{"formula": "a-InGaZnO4 (low density, 5.24 g/cc)", "case": "In atom (bonded to 5 O at 2.09 to 2.31 Å), pristine structure from quench run 5", "xc": "DFT (r2SCAN)", "remark": "such values missed their lab check, which had only other elements; a learned potential made the glass", "¹¹⁵In C_Q [MHz]": -188, "EFG tensor asymmetry": 0.55}